Relaxed structures from a DFT study of interstitial H near the interface of SiO2 on GaN(1-100)

They can include metastable forms and reference structures, such as a clean host or a free molecule. Learned potentials proposed many of the starting structures, and made any amorphous part.

A periodic cell (Ga80H5N80O70Si35, net moment 1 μB), relaxed in HSE06:
270
Lattice="12.7344 0 0 0 10.3688 0 -0.7418 0.9081 25.2844" pbc="T T T"
N 10.895 4.702 0.424
Ga 10.904 2.728 0.601
N 4.573 4.833 0.635
Ga 1.391 8.043 0.611
N 1.456 10.033 0.617
Ga 1.403 2.793 0.697
N 7.714 4.608 0.704
N 1.395 4.745 0.678
Ga 10.931 7.935 0.66
Ga 7.737 8.016 0.705
N 10.85 9.889 0.653
Ga 4.591 2.875 0.812
Ga 4.55 8.053 0.811
N 4.621 10.008 0.844
Ga 7.73 2.695 0.946
N 7.697 9.985 0.916
Ga 12.515 0.238 1.507
Ga 9.338 5.362 1.549
Ga 12.482 5.423 1.477
N 12.509 2.188 1.581
Ga 2.968 5.478 1.6
N 9.342 7.311 1.633
N 12.549 7.376 1.594
Ga 9.346 0.211 1.728
Ga 2.984 0.279 1.7
N 2.98 2.23 1.693
N 9.402 2.156 1.729
Ga 6.17 5.423 1.655
N 2.918 7.419 1.678
N 6.158 7.366 1.692
Ga 6.146 0.266 1.845
N 6.112 2.205 1.839
Ga 12.509 2.823 3.421
N 2.971 4.809 3.439
N 9.348 4.774 3.421
N 12.504 4.786 3.355
Ga 12.531 8.006 3.429
N 12.525 9.971 3.382
Ga 9.37 2.821 3.524
Ga 2.966 2.853 3.51
N 6.153 4.801 3.497
Ga 2.94 8.023 3.506
Ga 6.158 7.997 3.528
Ga 9.35 7.97 3.47
N 9.351 9.928 3.53
N 2.964 9.981 3.507
Ga 6.149 2.851 3.612
N 6.148 9.947 3.617
Ga 1.351 5.428 4.343
Ga 10.945 5.419 4.349
Ga 1.351 0.249 4.376
Ga 10.961 0.222 4.385
N 1.355 2.205 4.383
N 10.96 2.18 4.414
Ga 4.547 5.442 4.404
Ga 7.768 5.421 4.393
N 1.355 7.38 4.416
N 4.539 7.387 4.428
N 7.763 7.365 4.424
N 10.957 7.369 4.392
Ga 4.539 0.246 4.462
Ga 7.77 0.227 4.457
N 4.537 2.202 4.462
N 7.774 2.187 4.45
Ga 1.362 2.836 6.221
Ga 10.94 2.829 6.239
N 1.363 4.792 6.194
N 4.559 4.796 6.242
N 7.762 4.785 6.234
N 10.937 4.786 6.202
Ga 10.955 8.008 6.235
N 1.367 9.974 6.216
N 10.95 9.963 6.226
Ga 4.552 2.842 6.276
Ga 7.767 2.831 6.273
Ga 1.37 8.018 6.252
Ga 4.545 8.017 6.269
Ga 7.758 8.009 6.26
N 4.545 9.968 6.278
N 7.759 9.961 6.279
N 2.949 2.196 7.148
Ga 2.95 5.433 7.139
Ga 12.518 5.427 7.147
N 6.162 2.196 7.165
N 9.357 2.193 7.183
N 12.519 2.192 7.157
Ga 6.165 5.427 7.152
Ga 9.357 5.421 7.154
N -0.2 7.379 7.204
N 2.951 7.385 7.202
N 6.148 7.378 7.168
N 9.365 7.373 7.157
Ga -0.207 10.605 7.159
Ga 2.946 10.61 7.164
Ga 6.15 10.607 7.163
Ga 9.363 10.605 7.159
Ga -0.224 2.836 8.981
Ga 2.959 2.837 8.969
Ga 6.166 2.841 8.992
Ga 9.344 2.834 9.021
N -0.22 4.794 8.99
N 2.954 4.795 8.971
N 6.171 4.794 8.992
N 9.354 4.785 8.997
Ga 6.143 8.016 9.005
Ga 9.371 8.016 8.987
N -0.205 9.966 8.99
N 2.955 9.971 8.991
N 6.145 9.966 8.984
N 9.353 9.972 8.99
Ga -0.181 8.017 9.056
Ga 2.955 8.025 9.057
N 1.368 2.179 9.861
N 4.565 2.187 9.865
N 10.934 2.201 9.94
Ga 4.558 5.441 9.874
Ga 7.769 5.406 9.935
Ga 10.93 5.414 9.949
Ga 1.37 5.456 9.907
N 7.765 7.359 9.859
Ga 1.378 10.582 9.935
Ga 4.55 10.594 9.906
Ga 7.738 10.624 9.872
Ga 10.946 10.61 9.908
N 7.741 2.212 9.95
N 4.549 7.391 9.977
N 10.953 7.368 9.95
N 1.399 7.401 10.078
Ga 1.376 2.873 11.637
Ga 7.773 8.036 11.642
Ga 4.554 2.847 11.664
N 1.362 4.836 11.716
N 4.562 4.804 11.676
N 4.532 9.96 11.724
N 7.721 9.98 11.669
N 10.948 9.955 11.722
Ga 7.715 2.835 11.812
Ga 10.942 2.85 11.776
N 7.789 4.777 11.797
N 10.908 4.798 11.801
Ga 4.576 8.025 11.841
Ga 10.957 8.007 11.771
N 1.384 9.934 11.757
Ga 1.41 8.015 12.012
N 2.95 2.229 12.515
N -0.164 2.15 12.612
N 9.339 2.148 12.637
Ga 6.147 5.376 12.649
N 6.25 7.333 12.604
N 9.32 7.424 12.644
Ga 9.325 10.583 12.587
N 6.092 2.14 12.72
Ga -0.213 5.372 12.747
Ga 2.985 5.412 12.653
Ga -0.203 10.549 12.688
Ga 6.134 10.546 12.661
Ga 2.96 10.617 12.713
Ga 9.345 5.444 12.809
N -0.243 7.327 12.905
N 3.102 7.372 13.097
H 9.368 2.417 13.62
Si 0.042 2.766 14.241
Si 2.896 2.862 14.157
O -0.178 4.344 14.246
O 2.889 4.447 14.151
O 5.989 4.404 14.175
Si 6.373 7.965 14.248
Si 9.215 8.183 14.249
O 6.096 9.534 14.179
O 9.156 9.775 14.182
H 2.882 10.283 14.194
Si 5.756 2.836 14.325
O -0.231 9.62 14.261
Si 12.146 8.084 14.509
O 9.485 5.055 14.588
O 1.51 2.301 14.775
O 4.273 2.351 14.812
O 5.209 7.079 14.935
Si 3.635 7.491 14.875
O 7.828 7.602 14.882
O 10.602 7.763 14.932
O 11.656 1.942 15.058
O 6.664 2.154 15.438
O 3.697 8.923 15.673
O 2.839 6.465 15.828
O 0.155 7.401 15.758
Si 9.371 4.73 16.157
O 7.911 4.144 16.479
Si 11.38 2.32 16.6
O 10.401 3.569 16.603
Si 7.284 2.717 16.813
O 8.269 1.502 17.13
O 0.049 2.738 17.266
O 9.6 5.889 17.257
Si 3.898 9.171 17.279
O 10.791 1.059 17.413
Si 0.09 7.603 17.376
Si 2.777 6.431 17.458
O 0.395 9.176 17.587
O 2.792 10.298 17.64
O 1.24 6.603 17.924
O 3.628 7.716 17.951
O 5.282 9.638 18.002
O 6.333 2.982 18.071
O 3.407 5.11 18.13
Si 9.374 1.097 18.192
O 11.476 7.3 18.187
Si 1.444 9.998 18.482
Si 10.113 6.557 18.628
Si 0.444 2.517 18.814
O 9.038 10.041 18.789
O 0.827 0.979 19.066
O 1.653 3.476 19.135
O 8.939 7.534 19.142
O 9.421 2.245 19.331
O 4.169 2.846 19.342
Si 3.111 4.051 19.325
Si 5.748 2.587 19.511
Si 5.629 9.871 19.596
O 1.849 9.017 19.674
O 6.036 1.044 19.828
O 11.956 2.947 19.755
Si 8.558 8.928 19.835
O 10.434 5.626 19.938
O 6.944 9.015 20.039
Si 10.605 2.407 20.426
O 4.316 9.584 20.52
O 6.386 3.442 20.735
O 3.151 4.707 20.789
Si 2.922 8.798 20.839
O 3.328 7.26 20.929
O 10.905 0.929 20.967
O 8.171 5.338 21.162
O 5.493 5.846 21.235
O 9.425 9.126 21.204
Si 9.771 5.094 21.326
O 10.103 3.515 21.48
Si 6.697 4.802 21.546
Si 3.894 5.908 21.529
H 3.802 2.001 21.826
O 12.058 9.001 21.782
Si 10.715 9.928 21.795
O 2.059 9.175 22.14
O 10.349 5.77 22.716
Si 0.583 9.303 22.794
O 3.493 5.796 23.105
O 0.309 10.884 23.129
O 6.709 4.683 23.168
O 10.518 10.429 23.311
O 8.208 11.044 23.841
O 2.619 0.872 23.884
O 5.424 11.062 23.91
O 8.273 6.606 23.959
Si 9.878 6.465 24.112
O 5.632 6.815 24.142
O 0.557 8.441 24.155
Si 9.741 1.035 24.296
Si 1.088 1.287 24.282
Si 6.903 5.853 24.259
O 10.085 2.597 24.376
O 0.788 2.85 24.381
Si 4.041 6.618 24.373
O 10.442 7.922 24.383
Si 4.026 1.294 24.517
O 3.48 8.094 24.53
H 7.039 8.731 24.475
Si 6.856 1.167 24.559
O 4.066 2.886 24.559
O 6.939 2.739 24.67
H 0.685 5.987 24.997

A periodic cell (Ga160H9N160O140Si70, charge +1), relaxed in HSE06:
539
Lattice="12.7344 10.3688 0 -12.7344 10.3688 0 -0.7418 0.9081 25.2844" pbc="T T T"
N -1.838 4.707 0.419
N -1.837 15.078 0.422
Ga -1.834 2.734 0.594
N 4.579 4.831 0.643
Ga 1.389 8.057 0.606
N -1.882 9.898 0.646
N -11.269 10.049 0.598
N 1.464 10.045 0.608
Ga -1.818 13.108 0.601
N 4.573 15.222 0.633
Ga 1.387 18.413 0.607
Ga 1.394 2.81 0.7
N -5.02 4.617 0.701
N 1.398 4.756 0.674
Ga -1.798 7.941 0.653
Ga -4.988 8.012 0.699
Ga 7.741 8.029 0.694
N 10.851 9.893 0.651
Ga 1.406 13.17 0.695
N -5.017 14.985 0.697
N 1.396 15.123 0.676
Ga -1.803 18.307 0.655
Ga -8.182 8.029 0.833
Ga 4.547 8.061 0.791
N -8.116 10.027 0.826
N 4.621 10.014 0.822
Ga 4.594 13.258 0.805
N -5.037 9.991 0.904
N 7.697 9.995 0.903
Ga -4.992 13.079 0.943
Ga 7.731 13.071 0.943
Ga -8.145 13.29 0.922
Ga -0.228 0.241 1.507
Ga -3.395 5.365 1.546
Ga -0.257 5.433 1.476
Ga -0.21 10.614 1.505
Ga -3.388 15.741 1.548
Ga -0.25 15.798 1.478
N -0.219 2.191 1.571
Ga 2.959 5.5 1.605
N -3.39 7.317 1.625
N -0.184 7.384 1.59
N -0.223 12.563 1.58
Ga 2.966 15.848 1.603
N -3.392 17.686 1.626
N -0.183 17.753 1.59
Ga -6.561 5.424 1.657
Ga 6.188 5.445 1.661
N -6.569 7.377 1.694
N 2.921 7.431 1.67
N 6.156 7.377 1.678
Ga -3.377 10.58 1.727
Ga 9.343 10.586 1.724
Ga -9.767 10.652 1.71
Ga 2.989 10.657 1.694
N -3.335 12.526 1.715
N 9.406 12.53 1.724
N -9.753 12.603 1.69
N 2.985 12.609 1.687
N 2.915 17.8 1.678
Ga 6.145 10.642 1.834
N -6.627 12.569 1.823
N 6.112 12.582 1.833
Ga -6.571 10.628 1.852
N -0.228 4.789 3.349
Ga -0.228 2.828 3.42
N -3.385 4.779 3.417
N 2.972 4.812 3.433
Ga -0.201 8.011 3.428
N -0.206 9.976 3.376
Ga -0.222 13.196 3.421
N -3.386 15.145 3.414
N -0.23 15.16 3.352
N 2.971 15.184 3.438
Ga -0.204 18.377 3.43
N -0.206 20.343 3.375
Ga -3.363 2.825 3.521
Ga 2.959 2.86 3.527
Ga -9.796 8.022 3.514
Ga -6.573 7.995 3.538
Ga -3.381 7.97 3.469
Ga 2.943 8.033 3.504
Ga 6.157 8.007 3.523
Ga 9.35 7.975 3.467
N -3.383 9.931 3.523
N 9.351 9.933 3.523
N -9.769 9.984 3.501
N 2.967 9.988 3.499
Ga -3.361 13.193 3.519
Ga 2.968 13.226 3.508
N -6.58 15.168 3.488
N 6.154 15.175 3.495
N -6.588 9.95 3.611
N 6.148 9.954 3.606
Ga -6.583 13.223 3.618
Ga 6.15 13.224 3.609
Ga -1.789 5.421 4.35
Ga 1.35 5.434 4.345
Ga -1.789 15.79 4.35
Ga 1.351 15.798 4.346
N -1.773 2.182 4.408
N 1.353 2.206 4.379
Ga -4.963 5.421 4.395
Ga 4.549 5.447 4.404
N -8.195 7.39 4.426
N -4.968 7.368 4.423
N -1.775 7.371 4.387
N 1.358 7.383 4.41
N 4.541 7.39 4.42
N 7.761 7.368 4.415
Ga -11.387 10.618 4.38
Ga -1.77 10.593 4.385
Ga 1.354 10.621 4.375
Ga 10.959 10.593 4.384
N -4.961 12.555 4.438
N -1.776 12.551 4.406
N 1.357 12.578 4.38
N 7.776 12.559 4.445
Ga -4.963 15.793 4.393
Ga 4.548 15.811 4.407
N -1.779 17.74 4.386
N 1.354 17.752 4.415
Ga -8.196 10.616 4.467
Ga -4.96 10.594 4.46
Ga 4.541 10.62 4.46
Ga 7.769 10.599 4.454
N -8.197 12.572 4.455
N 4.538 12.575 4.458
Ga -1.794 2.83 6.238
Ga 1.36 2.837 6.225
N -4.971 4.786 6.232
N -1.796 4.786 6.198
N 1.364 4.792 6.19
N 4.56 4.796 6.235
Ga -1.777 8.008 6.236
N -11.367 9.974 6.213
N -1.783 9.963 6.221
N 1.368 9.975 6.211
N 10.951 9.963 6.221
Ga -1.794 13.198 6.237
Ga 1.363 13.205 6.222
N -4.973 15.153 6.228
N -1.798 15.155 6.197
N 1.364 15.161 6.193
N 4.559 15.166 6.24
Ga -1.78 18.377 6.235
Ga -8.189 8.016 6.274
Ga -4.974 8.008 6.264
Ga 1.372 8.019 6.251
Ga 4.547 8.019 6.268
Ga 7.758 8.01 6.258
N -8.19 9.968 6.274
N -4.975 9.961 6.275
N 4.546 9.969 6.272
N 7.759 9.962 6.273
Ga -8.182 13.212 6.279
Ga -4.967 13.2 6.271
Ga 4.553 13.211 6.277
Ga 7.767 13.2 6.273
Ga 1.369 18.385 6.256
Ga -0.217 5.426 7.149
Ga 2.951 5.433 7.139
N -9.785 12.564 7.143
N 2.95 12.565 7.145
Ga -0.218 15.794 7.149
Ga 2.951 15.8 7.141
N -0.216 2.191 7.154
Ga -3.376 5.419 7.156
N -6.585 7.377 7.166
N -3.367 7.372 7.155
N -0.198 7.378 7.2
N 2.953 7.385 7.198
N 6.148 7.377 7.163
Ga -9.788 10.608 7.167
Ga -6.583 10.605 7.165
Ga -3.369 10.603 7.159
Ga -0.205 10.604 7.159
Ga 2.948 10.609 7.164
Ga 6.151 10.607 7.163
Ga 9.363 10.604 7.158
N -6.571 12.564 7.159
N -3.378 12.56 7.177
N -0.216 12.56 7.152
N 6.163 12.565 7.162
N 9.358 12.561 7.18
Ga -6.569 15.796 7.152
Ga -3.377 15.789 7.154
Ga 6.166 15.794 7.155
N -3.37 17.741 7.152
N -0.201 17.747 7.201
N 2.952 17.753 7.201
Ga -0.208 20.972 7.16
Ga -0.224 2.834 8.983
N -3.38 4.782 8.995
N -0.22 4.791 8.988
N 2.955 4.793 8.967
Ga -6.591 8.012 9.009
Ga -3.362 8.013 8.989
Ga 6.143 8.013 9.006
N -9.779 9.968 8.99
N -6.589 9.963 8.982
N -3.38 9.969 8.987
N -0.204 9.963 8.987
N 2.956 9.968 8.988
N 6.145 9.963 8.981
N 9.354 9.969 8.986
Ga -9.775 13.203 8.97
Ga -6.568 13.207 8.992
Ga -3.391 13.2 9.02
Ga -0.223 13.202 8.981
Ga 2.96 13.203 8.97
Ga 6.166 13.207 8.994
Ga 9.344 13.2 9.022
N -6.564 15.16 8.988
N -3.381 15.151 8.993
N -0.221 15.16 8.988
N 2.954 15.162 8.97
N 6.171 15.16 8.991
Ga -3.364 18.382 8.987
N -0.205 20.332 8.988
Ga -0.179 8.014 9.057
Ga 2.956 8.023 9.058
Ga -0.181 18.383 9.058
Ga 2.955 18.391 9.061
N -1.8 2.198 9.938
N 1.369 2.175 9.859
Ga -4.965 5.403 9.937
Ga 4.558 5.438 9.873
Ga 1.371 5.452 9.907
N -4.968 7.356 9.858
N -1.78 7.364 9.948
N 7.765 7.356 9.856
Ga -11.357 10.578 9.936
Ga -8.184 10.591 9.908
Ga -4.996 10.621 9.873
Ga -1.787 10.606 9.908
Ga 1.379 10.578 9.936
Ga 4.551 10.591 9.907
Ga 7.738 10.621 9.873
Ga 10.946 10.606 9.908
N 1.369 12.544 9.859
N -8.168 12.552 9.862
N -4.993 12.577 9.946
N -1.801 12.566 9.936
N 4.566 12.552 9.864
N 7.741 12.577 9.948
Ga -4.965 15.772 9.935
Ga -1.805 15.779 9.95
Ga 1.37 15.821 9.908
Ga 4.558 15.806 9.876
N -1.782 17.733 9.948
Ga -1.804 5.41 9.951
N -8.184 7.388 9.978
N 4.55 7.388 9.976
N 1.401 7.397 10.076
N 1.4 17.766 10.077
Ga 1.376 2.868 11.638
Ga -4.96 8.031 11.644
Ga 7.773 8.031 11.643
Ga 1.376 13.236 11.637
N 1.362 4.83 11.714
N 4.562 4.799 11.673
N -8.202 9.955 11.724
N -5.012 9.976 11.669
N -1.785 9.95 11.72
N 4.532 9.955 11.723
N 7.721 9.975 11.668
N 10.948 9.95 11.72
Ga -8.18 13.211 11.664
Ga 4.554 13.211 11.666
N 1.362 15.2 11.715
N 4.562 15.168 11.677
Ga -1.793 2.845 11.778
N -4.946 4.772 11.795
N -1.828 4.793 11.802
Ga -8.158 8.021 11.845
Ga -1.776 8.002 11.772
Ga 4.576 8.021 11.845
N -11.35 9.929 11.757
N 1.386 9.929 11.757
Ga -5.019 13.199 11.811
Ga -1.792 13.214 11.775
Ga 7.714 13.199 11.813
N -4.946 15.142 11.793
N -1.828 15.162 11.8
Ga -1.777 18.371 11.772
Ga 1.412 8.01 12.015
Ga 1.411 18.379 12.015
N -9.784 12.592 12.513
N 2.95 12.592 12.515
N -0.164 2.144 12.613
N -6.483 7.329 12.605
N 6.251 7.328 12.604
N -3.412 7.418 12.645
Ga -3.408 10.578 12.588
Ga 9.325 10.578 12.588
N -3.396 12.511 12.634
N -0.164 12.512 12.609
N 9.338 12.511 12.636
Ga -6.587 15.742 12.647
N -3.414 17.787 12.644
Ga -0.212 5.367 12.747
Ga 2.985 5.406 12.651
Ga -6.599 10.542 12.662
Ga -0.202 10.543 12.689
Ga 6.134 10.541 12.662
Ga -9.774 10.612 12.714
Ga 2.962 10.612 12.715
N -6.641 12.505 12.719
N 6.092 12.504 12.72
Ga -0.213 15.735 12.748
Ga 6.148 15.74 12.651
Ga 2.985 15.776 12.654
Ga -0.203 20.912 12.69
Ga -3.392 5.438 12.812
Ga -3.391 15.807 12.81
N -0.241 7.321 12.903
N -0.243 17.69 12.904
N 3.103 7.363 13.103
N 3.103 17.735 13.1
H -3.366 12.782 13.617
H 9.366 12.781 13.619
O 2.887 4.44 14.149
Si 0.042 2.761 14.243
O -0.18 4.34 14.246
Si -6.359 7.962 14.25
Si 6.374 7.96 14.249
O -6.637 9.531 14.18
O 6.094 9.528 14.18
O -3.572 9.77 14.182
O 9.16 9.77 14.182
H -9.851 10.277 14.195
H 2.889 10.272 14.197
Si 0.038 13.127 14.24
Si -9.838 13.225 14.156
Si 2.893 13.227 14.158
O -0.185 14.705 14.246
O -6.748 14.771 14.173
O 2.883 14.811 14.152
O 5.989 14.768 14.176
Si -3.518 18.546 14.249
Si -3.516 8.178 14.25
O -0.228 9.611 14.261
Si -6.979 13.203 14.324
Si 5.755 13.2 14.327
O -0.231 19.981 14.261
Si -0.585 8.075 14.509
Si -0.587 18.445 14.509
O -3.28 5.039 14.591
O -3.265 15.409 14.588
O 1.511 2.297 14.777
O -8.461 12.715 14.81
O 1.507 12.664 14.775
O 4.271 12.716 14.812
O -7.522 7.075 14.937
O 5.213 7.071 14.938
Si 3.637 7.473 14.884
O -4.904 7.599 14.883
O 7.83 7.598 14.883
O -2.128 7.752 14.932
Si 3.638 17.851 14.88
O -2.13 18.122 14.931
O -1.075 1.939 15.065
O -1.083 12.298 15.051
O -6.071 12.53 15.441
O 6.661 12.516 15.44
O -9.038 8.916 15.678
O 3.691 8.902 15.689
O 2.856 6.438 15.843
O 0.163 7.39 15.755
O 2.852 16.823 15.838
O 0.16 17.76 15.756
Si -3.385 4.72 16.161
Si -3.368 15.088 16.158
O -4.83 14.517 16.503
O 7.895 14.5 16.509
Si -1.36 2.322 16.603
O -2.347 3.565 16.602
Si -1.367 12.667 16.593
O -2.345 13.918 16.596
Si -5.47 13.092 16.823
Si 7.266 13.069 16.824
O 8.252 11.854 17.141
O -4.503 11.869 17.162
O 0.038 2.749 17.278
O -3.15 5.886 17.254
Si 3.898 9.149 17.294
Si -8.836 9.167 17.282
O 0.033 13.072 17.269
O -3.119 16.248 17.254
Si 0.093 7.582 17.373
O -1.972 11.408 17.398
O 10.786 11.429 17.416
Si 0.098 17.963 17.373
Si 2.782 6.409 17.471
Si 2.786 16.791 17.468
O 0.397 9.154 17.595
O -9.94 10.297 17.644
O 0.4 19.538 17.58
O 2.795 10.276 17.661
O 1.242 6.58 17.925
O 1.247 16.966 17.927
O -9.103 7.714 17.96
O 3.632 7.693 17.97
O -7.453 9.639 18.006
O 5.283 9.618 18.014
O 6.3 13.317 18.077
O -6.44 13.364 18.072
O 3.407 5.091 18.164
O -1.258 7.279 18.18
Si -3.376 11.464 18.197
Si 9.368 11.46 18.194
O 3.416 15.475 18.151
O -1.25 17.666 18.188
Si -11.293 9.995 18.477
Si 1.443 9.973 18.494
Si -2.628 6.551 18.621
Si -2.611 16.92 18.623
Si 0.43 2.513 18.823
O -3.707 10.047 18.811
O 9.047 10.036 18.802
Si 0.444 12.861 18.812
O -3.795 7.535 19.14
O -11.916 11.342 19.062
O 0.823 11.323 19.078
O 1.659 13.82 19.109
O -3.789 17.893 19.141
O 1.641 3.466 19.17
Si 3.105 4.025 19.348
O -3.305 12.622 19.327
O 9.41 12.613 19.33
Si 3.101 14.416 19.343
O -8.582 13.18 19.391
O 4.165 13.22 19.417
Si -6.993 12.948 19.516
Si 5.743 12.94 19.533
Si -7.103 9.871 19.596
Si 5.629 9.851 19.606
O 1.847 8.984 19.684
O 1.845 19.387 19.675
O -0.787 2.939 19.772
Si -4.184 8.921 19.841
Si 8.561 8.916 19.836
O -6.679 11.41 19.833
O -0.765 13.303 19.766
O -2.311 5.62 19.934
O 6.02 11.394 19.853
O -2.29 15.99 19.936
O -5.798 9.004 20.049
O 6.949 9 20.045
Si -2.149 2.407 20.43
Si -2.125 12.772 20.425
O 4.32 9.543 20.533
O -8.421 9.608 20.525
O -6.361 13.81 20.746
O 6.412 13.79 20.746
O 3.163 4.673 20.825
Si -9.811 8.81 20.834
O 3.091 15.096 20.8
Si 2.915 8.787 20.857
O 3.34 17.647 20.944
O 3.291 7.242 21.012
O -1.842 11.292 20.969
O 10.88 11.3 20.98
O -4.575 5.351 21.165
O 5.498 5.853 21.23
O -3.318 9.114 21.215
O 9.424 9.109 21.212
O -4.553 15.703 21.161
O 5.468 16.182 21.226
Si -2.977 5.097 21.322
Si -2.95 15.459 21.322
O -2.652 3.516 21.482
Si 3.905 5.888 21.541
O -2.626 13.88 21.482
Si -6.028 15.177 21.535
Si 6.691 15.163 21.544
Si 3.874 16.276 21.53
O -0.682 9.003 21.786
Si -2.029 9.922 21.793
O -0.675 19.38 21.775
Si -2.029 20.292 21.795
O -10.671 9.203 22.138
O 2.054 9.202 22.147
O -2.392 5.771 22.712
O -2.378 16.137 22.714
Si 0.575 9.313 22.795
Si 0.581 19.684 22.78
O 3.542 5.697 23.138
O -12.426 10.905 23.119
O 0.298 10.893 23.135
O 3.483 16.181 23.111
O -6.03 15.062 23.164
O 6.704 15.061 23.169
O -2.228 10.428 23.311
O 10.525 10.416 23.319
O -4.527 11.099 23.831
O 8.215 11.056 23.833
O -10.108 11.302 23.809
H -9.224 13.668 23.789
O -7.312 11.072 23.875
O 5.427 11.086 23.892
O 2.625 11.279 23.852
O -4.463 6.62 23.963
O -4.453 16.983 23.951
Si -2.857 6.471 24.105
O -7.1 6.83 24.14
O 5.636 6.827 24.141
Si -2.846 16.837 24.106
O 0.565 18.834 24.148
O 0.556 8.446 24.154
Si -5.832 5.862 24.255
Si -2.983 11.42 24.291
Si 9.748 11.405 24.291
Si -11.655 11.668 24.273
Si 1.093 11.673 24.27
Si -5.822 16.236 24.251
O -2.618 2.594 24.372
O 0.884 2.882 24.373
Si 4.053 6.605 24.377
O -2.288 7.925 24.378
O -2.654 12.984 24.373
O 0.783 13.234 24.377
Si 4.044 17.004 24.369
O -2.28 18.291 24.382
O -9.239 8.123 24.525
O 3.461 8.066 24.52
H 7.044 8.738 24.465
H -5.703 8.761 24.462
Si 6.861 11.55 24.545
Si -8.712 11.552 24.504
Si 4.03 11.684 24.502
O -8.717 13.271 24.513
Si -5.876 11.545 24.56
O 4.078 13.276 24.55
O -5.927 13.117 24.674
O 6.957 13.12 24.664
H 0.682 6.006 24.996
H 0.687 16.36 24.993
